Compound	Space group	Theory	Remark	ΔH<sub>f</sub> [eV atom⁻¹]
Cd<sub>2</sub>S<sub>3</sub>Zn	P6<sub>3</sub>mc, #186	WC	doubtful: it includes the strain energy of another functional's geometry	-0.67
Ca2ICl3	Cm	PET-MAD-S 1.6+D3(BJ) (machine-learned potential)	-	-2.61
As<sub>2</sub>CaMgRb<sub>2</sub>	P-4m2, #115	DFT (PBEsol)	-	-0.75
Al<sub>2</sub>MgO<sub>6</sub>Ti	R-3, #148	r2SCAN meta-GGA	-	-3.17